Q: What does r2SCAN+rVV10 give for SrSn2Te3 (Pmc21) (remark: doubtful)?
A: The electron effective mass is 0.18 m_e.

Q: What does DFT-HSE06 give for ordered CdSe0.75Te0.25 (Pc)?
A: The calculated widest gap near the Fermi level is 1.409 eV and the calculated gap between filled and empty levels is 1.409 eV.

Task: estimate the DFT-r2SCAN result for V substituting for Si in orthorhombic ZnSiN2 (Pna21) (1 in 8).
Answer: substitution energy 1.57 eV

Task: estimate the DFT-r2SCAN result for Cd2In2O5 (11-20) (R3m) (3.5 Å thick film).
Answer: ionization potential 6.01 eV

Q: What does SevenNet-l3i5 (machine-learned potential) give for Cs2Mg2Zn6As5P (Fmm2)?
A: The highest zone-centre vibration of the computed cell is 283.6 cm⁻¹ and the energy of mixing from CsMgZn3As3 and CsMgZn3P3 in the Pmm2 structure is -2.045 meV/atom.

Task: estimate the DFT-HSE06 result for ordered Mg0.75Hg0.25Se0.5Te0.5 (Amm2).
Answer: formation energy -0.97 eV/atom

Task: estimate the PET-OMat-S (machine-learned potential) result for LaIrNi2 (R3m).
Answer: formation energy -0.37 eV/atom

Q: What does LC-ωPBE+SOC give for a neutral Te vacancy (site 6 of 6) in HgZnTe2 (P1) (24-atom cell) (remark: doubtful: the k-mesh, or the interpolation on it, may be too coarse)?
A: The calculated widest gap near the Fermi level is 5.015 eV and the calculated gap between filled and empty levels is 5.015 eV.

Q: What does EAM (force field) give for Fe2Pd3Pt3 (Fmmm) (remark: not the ground state)?
A: The shear modulus (Hill average) is 71.46 GPa, the Young's modulus (Hill average) is 195.6 GPa, the highest zone-centre vibration of the computed cell is 240.4 cm⁻¹, the energy of mixing from FePd3 and FePt3 in the Pm-3m structure is 33.51 meV/atom, the Poisson's ratio (Hill average) is 0.368 and the longitudinal speed of sound in a polycrystal is 4.740 km/s.

Q: What does DFT-PBEsol give for Al5AsSe4 (Immm)?
A: The lattice constant a is 3.776 Å, the lattice constant b is 5.351 Å, the lattice constant c is 19.03 Å, the density is 4.540 g/cm³, the mean distance to the nearest neighbour is 2.645 Å and the mean distance from Se to its 6 nearest neighbours is 2.695 Å.

Task: estimate the DFT-PBEsol result for CrBO4 (I-4) (remark: without LO-TO splitting).
Answer: highest zone-center phonon 990 cm-1

Q: What does DFT-PBEsol give for Ti substituting for Yb in YbCo2 (Fd-3m) (25% Ti) (remark: doubtful; 4f moments left out)?
A: The density of states within about 0.4 eV of the Fermi level is 1.286 states/eV per atom, the spin polarisation near the Fermi level is -33.69 % and the net spin moment of the cell is 4.228 μB.